{"formula": "solid Ag(C8H23Si3)(C11H20N2) (C8H23Si3 has SMILES CC[Si-]([Si](C)(C)C)[Si](C)(C)C, C11H20N2 has SMILES CC(C)(C)n1[c-][n+](C(C)(C)C)cc1)", "case": "crystalline molecular solid, P-1 symmetry, primitive-cell Z = 2", "xc": "rev-vdW-DF2", "Ag-C bond length (avg.) [angstrom]": 2.154, "Ag-Si bond length (avg.) [angstrom]": 2.408, "closest intermolecular H···H contact [angstrom]": 2.03, "minimum intermolecular C–H distance [angstrom]": 2.67, "minimum intermolecular Si–H distance [angstrom]": 3.28, "minimum intermolecular Ag–C distance [angstrom]": 3.75}